Calculated properties

| compound | space group | system | method | exfoliation energy in HSE06+TS [meV/Å²] |
|---|---|---|---|---|
| Al2Si4O10(O2) | P-1 | scheme: MBD-FI, parts: layers | HSE06+TS (on r2SCAN+rVV10's structures) | 20.5 |